Computed values

Ti2AlO in P6_3/mmc, #194 (spin-orbit: if heavy) was studied in linear response in r2SCAN, where its electron-phonon mass enhancement parameter λ equals 0.45.